DFT results

Ti8SnGeN4O2 (space group #44), -3.6% biaxial strain in the (001) plane, other dimensions held / GGA-PBEsol / density of states within about 0.4 eV of the Fermi level: 0.464 states/eV per atom / energy relative to the unstrained cell: 48.88 meV/atom / mean in-plane stress, positive in tension: -20.84 GPa
In7Pb5 intermetallic (space group #25) / WC / density of states within about 0.4 eV of the Fermi level: 0.463 states/eV per atom
MnPd8 intermetallic (space group #139), no spin / r²SCAN / density of states within about 0.4 eV of the Fermi level: 1.651 states/eV per atom / energy relative to the ferromagnetic start: 2971 meV per Mn atom
Nb4Ti4Ru4Al3Ga (space group P-43m) / GGA-PBEsol / density of states within about 0.4 eV of the Fermi level: 1.025 states/eV per atom / spin polarisation near the Fermi level: 29.12 % / largest spin moment on one atom: 0.737 μB
vanadium manganese copper silicide (V10MnCuSi4) (space group #121) / GGA-PBEsol / density of states within about 0.4 eV of the Fermi level: 0.751 states/eV per atom
Ag3Au3In2 intermetallic (space group #5), +3% biaxial strain in the (001) plane, other dimensions held / GGA-PBEsol (remark: doubtful) / density of states within about 0.4 eV of the Fermi level: 0.335 states/eV per atom / energy relative to the unstrained cell: 22.70 meV/atom
rubidium radium fluoride (RbRaF6) (space group #147) / r2SCAN+SOC (remark: doubtful: the cells may differ in a second way, such as a distortion that only some of them made, so their differences needn't come from the stated change) / density of states within about 0.4 eV of the Fermi level: 0.598 states/eV per atom
hafnium tantalum tin selenide (HfTa2SnSe8) (space group #10) / rev-vdW-DF2 / density of states within about 0.4 eV of the Fermi level: 0.264 states/eV per atom